Compound	Symmetry	Functional	Remark	ΔH_mix relative to In₄GaP₃As₂ (R3m) and Al₄GaP₃As₂ (R3m) [meV atom⁻¹]
Al₃As₂GaInP₃	Pm	LDA	doubtful: it includes the strain energy of another functional's geometry	5.637
AlAs₂GaIn₃P₃	Pm	GGA-PBE	doubtful: it includes the strain energy of another functional's geometry	9.635